Calculated properties

Calculations on B2H6 adsorbed on fluorinated rutile SnO2(110), with 4.7 terminal F and 4.7 bridging F per nm² (coverage 0.78 per nm², reacted: split into B2H5 (on F) and H (on F), 1 B-H bond opened) with RPBE-D3//r²SCAN+rVV10 (remark: not checked against measurements; electrons probably enter the slab's conduction band, so it's sensitive to the cell and method; depends on the slab's thickness; other products may be lower) yield an energy of reactive adsorption from the gas phase, negative for exothermic adsorption of -1.78 eV.